Computed values

Calculations on Ba₂ZrGeO₆ [P4/mmm] (on the lattice of Ba2ZrSnO6) with DFT-LDA yield a calculated smallest direct gap of 1.372 eV.
Calculations on MgCd₃S₃Se [P3m1] (+1.2% biaxial strain in the (0001) plane) with HSE06 hybrid DFT yield a calculated smallest direct gap of 2.080 eV.
Calculations on Cd₂Be₂SeTe₃ [P3m1] with DFT (PBEsol) yield a calculated smallest direct gap of 0.723 eV.
Calculations on CsBe₄P₃ [P4/mmm] with DD-r2SCANH yield a calculated smallest direct gap of 1.818 eV.
Calculations on CdZn3S2Se2 [P3m1] with DFT (PBEsol) yield a calculated smallest direct gap of 1.242 eV.
Calculations on Lu₂YAlO₆ [R3̄] (on the lattice of La2YAlO6) with DD-r2SCANH yield a calculated smallest direct gap of 6.294 eV.
Calculations on Pb₃Sn₂SeTe₄ [R3̄m] (-0.8% biaxial strain in the (11-20) plane) with HSE06 hybrid DFT yield a calculated smallest direct gap of 0.632 eV, an energy relative to the unstrained cell of 1.196 meV/atom and a mean in-plane stress, positive in tension of -0.747 GPa.
Calculations on Sc₃GaN₄ [Pmmn] with DFT-LDA yield a calculated smallest direct gap of 0.379 eV.
With r2SCAN meta-GGA, we obtain for CsZnCuSe2 [Cmme] a calculated smallest direct gap of 2.406 eV.
Calculations on CuCd₂AlSe₄ [I4̄2m] (on the lattice of CuZn2AlSe4) with MS0 yield a calculated smallest direct gap of 1.424 eV.
Calculations on MgZn4Se4Te [Cm] with r2SCANh+SOC yield a calculated smallest direct gap of 2.229 eV.
With HISS, we obtain for KIO3 [P63] a calculated smallest direct gap of 6.577 eV. Measurements on KIO3 (P1) find an optical gap of 4.02 eV (single crystal, 298 K, optical absorption edge).
Calculations on RbBaHgBi [F4̄3m] (on the lattice of KBaHgBi) with HSE06 hybrid DFT yield a calculated smallest direct gap of 1.425 eV.
Calculations on Ag2SiS3 [Cc] (at 6 GPa) with HSE06 hybrid DFT yield a calculated smallest direct gap of 2.907 eV.
With r2SCAN+SOC, we obtain for AgCd₂InSe₄ [I4̄2m] a calculated smallest direct gap of 0.608 eV.
With DD-RSH-CAM, we obtain for MgP₂ [Pna2₁] a calculated smallest direct gap of 2.533 eV.
With HSE06 hybrid DFT, we obtain for Ga2Al2N3P [Cmm2] (+1.5% biaxial strain in the (001) plane) a calculated smallest direct gap of 0.974 eV.
Calculations on Si3GeSn2 [I-4m2] with PBEsol+SOC (remark: doubtful: the gap is so narrow that the bands may be crossed or inverted) yield a calculated smallest direct gap of 0.086 eV.
Calculations on CaZrN₂ [R3̄m] (at 1.5 GPa) with DFT (PBEsol) yield a calculated smallest direct gap of 0.959 eV.
With N12, we obtain for Ba₄SeS₂Te [Pmmm] (+0.5% uniaxial strain along [001]) a calculated smallest direct gap of 1.849 eV.
With HSE06 hybrid DFT, we obtain for CaCd₂ZnO₄ [Imma] a calculated smallest direct gap of 2.011 eV.
Calculations on TaNS [C2/m] with HSE06 hybrid DFT yield a calculated smallest direct gap of 2.567 eV.
With B3LYP, we obtain for ScPdBi [F4̄3m] (on the lattice of LaPdBi) (remark: doubtful: the run may have ended in a false, metastable or unconverged electronic or spin state) a calculated smallest direct gap of 0.322 eV.
With PBE0, we obtain for SnGeSi₆ [Pmm2] (+1.5% shear strain between [010] and [001]) a calculated smallest direct gap of 1.529 eV.